Compound  System  Theory  Remark  Lower bound on the base-10 logarithm of the uptake rate on Mo(110) relative to SiO₂ at 550 °C  Upper limit of log10 of the uptake rate on Mo(110) over that on SiO₂ at 550 °C
pristine Mo(110) compared to a-SiO₂ with a surface OH density of 4.1 per nm²  initial uptake of MoOF4 after the inhibitor acetylacetone (enol) (100 Pa; a layer with a one-molecule gap in each cell wherever it stays), precursor supplied at 10 Pa  transition-state theory on rev-vdW-DF2//r2SCAN+rVV10 (no better than guessing on published processes)  this method missed its lab check on sticking probabilities; first steps on ideal surfaces, not a film's selectivity; one patch of a glass that a learned potential made; the limits are for a further step that takes 1 s or no time; the slab has a lower form; this approach missed its lab check on selectivity; uptake on Mo(110) may be too high  0.5  2.1